Calculated properties

At the MACE-MPA-0 (machine-learned potential) level, In2BiSb [P-4m2] shows a ΔH_mix relative to InSb (F-43m) and InBi (F-43m) of 3.771 meV atom⁻¹.